DFT results

With r²SCAN, we obtain for Ir₃Te₅Se (Cm) an average bond length from Te to its 3 closest atoms of 2.658 Å and an average bond length from Se to its 3 closest atoms of 2.554 Å.

With r2SCAN+D3(BJ), we obtain for ordered HfSTe₀.₂₅Se₀.₇₅ (P1) an average bond length from Te to its 3 closest atoms of 2.871 Å.

With PBEsol, we obtain for Au₂PTe₃I₂ (Pm) an average bond length from Te to its 3 closest atoms of 2.695 Å and an average bond length from P to its 3 closest atoms of 2.470 Å.

With PBE+D3(BJ), we obtain for Bi8TeSe5 (P2/m) an average bond length from Te to its 3 closest atoms of 3.180 Å and an average bond length from Se to its 3 closest atoms of 2.946 Å.

With PBE+D3(BJ), we obtain for Hf₂ZrS₄Te₂ (C2/m) an average bond length from Te to its 3 closest atoms of 2.888 Å.

With PBEsol, we obtain for Fe2TeS3 (Pm) an average bond length from Te to its 3 closest atoms of 2.415 Å and an average bond length from S to its 3 closest atoms of 2.249 Å.